DFT results

trigonal Al2Mg2Se5 (P-3m1, no. 164) | rVV10 | heat of formation -1.0 eV per atom